* Ru at the Σ11 (113)[1-10] symmetric tilt grain boundary in fcc Rh, substituting for Rh, 1.19 solute atoms per nm²: PBEsol + Landauer transport (remark: the same calculation in r2SCAN missed its lab check on pure metals' clean boundaries; the solute hardly binds there; the solute's site lies off the boundary plane; may not be converged) specific resistance added to the clean boundary's 0.013 fΩ m², specific resistance 0.214 fΩ m², mean electron reflection probability 33.5 %, Landauer conductance per area 1.561 ×10¹⁵ S/m²
* bcc Mo Σ5 (310)[001] symmetrical tilt grain boundary containing Al, on Mo sites, solute coverage 3.19 atoms/nm²: r2SCAN + Landauer transport (remark: this method missed its lab check on pure metals' clean boundaries; may not be converged) specific resistance added to the clean boundary's 0.327 fΩ m², specific resistance 0.995 fΩ m², mean electron reflection probability 55.0 %, Landauer conductance per area 0.5524 ×10¹⁵ S/m²